DFT results

| Formula | Space group | Theory | Formation energy [eV/atom] |
|---|---|---|---|
| GaCu₂BS₄ | Pmn2₁ | DFT-r2SCAN | -0.6 |